Ti2OsO6 [#136]
functional: r²SCAN
shear modulus: 102 GPa
Young's modulus: 269 GPa

Ba2Cu2HfS5 [#12]
functional: r²SCAN
bulk modulus: 60 GPa

Ba2MgNb4O9 [P4/mmm]
functional: r²SCAN
bulk modulus: 132 GPa

Ni2Cu2Zn3 [#139], (1 0 7)-oriented surface
functional: r²SCAN
remark: on (107), nearest to Ni
barrier to splitting gaseous H2 in r2SCAN: 0.1 eV

CsTaWN4 [#164], (0001)-oriented surface
functional: r²SCAN+rVV10
ionization potential: 2.50 eV

Mn2Rh2Sb [#129]
functional: r²SCAN
energy of formation: -0.46 eV per atom

Mg2ZrIn4 [I4/mmm]
functional: r²SCAN+rVV10
volume: 23.8 Å³ per atom

Ta6Ga2Ge9As [C2], (110) surface
functional: r²SCAN
surface energy: 1.55 J/m²